| formula | space group | method | mean atomic volume [A^3/atom] |
|---|---|---|---|
| YGaAl<sub>4</sub>N<sub>6</sub> | Cm, #8 | DFT (PBE) | 11.9 |
| InAlN<sub>2</sub> | P3m1, #156 | DFT (PBEsol) | 12.9 |